Calculated properties

According to DFT-PBEsol, CmPd3 in Pm-3m, No. 221 (ε_[110] = -1.5%, uniaxial) has an average DOS within approximately ±0.4 eV of the Fermi level of 0.600 states/eV per atom, a maximum spin magnetic moment on a single atom of 6.588 Bohr magnetons, a strain energy of 2.037 meV atom⁻¹ and a stress along the uniaxial loading direction (positive for tension) of -2.624 GPa.
According to PET-OMAD-S (machine-learned potential), Pb3Mg2S4Se in Imm2, No. 44 has a volume per atom of 30.1 Å³/atom.
At the DFT-PBEsol level, FeScO3 in R-3c, No. 167 (remark: doubtful) shows a reflectance R at λ = 589 nm of 23.23 %, a RI at 589 nm of 2.007, a k at 589 nm of 1.190, a RI at 193 nm of 2.192 and a k at 193 nm of 1.559.
According to DFT-PBEsol, GaYCl6 in Fm-3m, No. 225 has a bulk modulus B of 45 GPa.
At the DFT-PBEsol level, GaCuPdPt in P4mm, No. 99 shows a volume per atom of 13.7 Å³/atom.
At the DFT (r2SCAN) level, Zn3Be2S4Te in R3m, No. 160 shows a formation energy from the elements of -0.88 eV/atom.
At the RPA@PBEsol level, AlFe2Ti in P4/mmm, No. 123 (remark: doubtful: it includes the strain energy of another functional's geometry) shows a formation energy from the elements of -0.33 eV/atom.
According to SCAN, Ag3POTe3 in Cm, No. 8 has a calculated energy gap of 0.27 eV.
According to HISS, Pt4MgCa2Ge3 in P-4m2, No. 115 ((110)-plane biaxial strain: -2%) has an average DOS within approximately ±0.2 eV of the Fermi level of 0.357 states/eV per atom.
According to DFT-PBEsol, HgAgF5 in Immm, No. 71 has a formation energy from the elements of -1.16 eV/atom.
At the DFT-PBEsol level, LiSbO3 in R-3c shows a ρ_calc of 5.610 g/cm³, a mean nearest-neighbour (NN) spacing of 1.927 Å, a unit cell dimension a of 5.183 Å, a c of 13.49 Å and an average Sb-site bond length (6 nearest neighbors) of 1.991 Å.
According to DFT (r2SCAN), RuMo in Pm-3m, No. 221 has a net spin moment of 0.64 μ_B/atom.
According to SCAN+rVV10, SiPd2 in I4/mmm, No. 139 (remark: doubtful) has a mean Fermi speed of 8.393 10⁵ m/s.
According to DFT (LDA), Zn4Mg2SeTe5 in P3m1, No. 156 has a formation energy from the elements of -0.55 eV/atom.
At the hybrid DFT (HSE06) level, Sn2H2Cl4 in P2_1/c, No. 14 shows a calculated energy gap of 4.37 eV.
According to SOGGA, MoReSnS6 in P3m1, No. 156 has an average DOS within approximately ±0.2 eV of the Fermi level of 0.464 states/eV per atom, a spin polarization P close to the Fermi level of 49.21 % and a maximum spin magnetic moment on a single atom of 0.652 Bohr magnetons.
At the r2SCAN+rVV10 level, C9Fe3O9Te2 in P-1, No. 2 (at 1 GPa) (remark: doubtful) shows a directionally averaged hole effective mass (harmonic mean) of 4.524 m0.
At the DFT (r2SCAN) level, Li8SF6 in R-3, No. 148 shows an electron effective mass m* of 0.71 m0.
At the DFT (r2SCAN) level, SnLaO2Br in I4mm, No. 107 shows a formation energy from the elements of -2.55 eV/atom.
At the PBEsol+DMFT level, PtRh5Fe2 in I4/mmm, No. 139 ((001)-plane biaxial strain: +1.5%) shows a calculated energy gap of 0.00 eV.
According to DFT (r2SCAN), La3Rh2CdGa2 in Amm2 has a volume per atom of 24.0 Å³/atom.
At the PET-OMat-S (machine-learned potential) level, TaTi4Si5 in P4/mmm, No. 123 shows a lowest Γ-point phonon frequency excluding acoustic modes (imaginary reported as negative) of 40.49 cm-1.
According to BLYP, La2CaSe3 in P-3m1, No. 164 has an average DOS within approximately ±0.2 eV of the Fermi level of 0.509 states/eV per atom.
At the rVV10 level, TiSHCl in R3m, No. 160 shows a directionally averaged hole effective mass (harmonic mean) of 1.219 m0, a shear modulus (VRH average) of 26.17 GPa, an E_VRH of 66.65 GPa, an elastic constant C11 of 171.5 GPa and an elastic constant C12 of 54.44 GPa.
According to SevenNet-l3i5 (machine-learned potential), In2NaBr3 in Immm, No. 71 (Immm-ordered) has a volume per atom of 35.0 Å³/atom.
At the DFT (r2SCAN) level, PtCaSi3 in Cmmm, No. 65 shows a volume per atom of 18.4 Å³/atom.
According to DFT-PBEsol, InGaAl2BP5 in Cm has a formation energy from the elements of -0.31 eV/atom.
At the rev-vdW-DF2 level, Sn2CuLu in P4/nmm, No. 129 shows a calculated energy gap of 0.00 eV.
According to DFT (r2SCAN), NbWHfC3 in P3m1, No. 156 has a calculated energy gap of 0.00 eV.
At the r2SCAN+D4 level, delafossite CuLaO2 in R-3m, No. 166 ((10-10)-plane biaxial strain: +0.8%) (remark: doubtful) shows a directionally averaged hole effective mass (harmonic mean) of 2.061 m0.
At the hybrid DFT (HSE06) level, Zn3MgSe4 in P-43m, No. 215 (keeping the MgZn3Po4 lattice) shows a mean nearest-neighbour (NN) spacing of 2.775 Å and an average Se-site bond length (4 nearest neighbors) of 2.785 Å.
At the PBEsol+DMFT level, Al3NiMn2 in P4/mmm, No. 123 shows a largest screened d-shell local moment in the paramagnetic phase of 2.194 Bohr magnetons and a highest instantaneous on-site magnetic moment of the d electrons of 2.715 Bohr magnetons.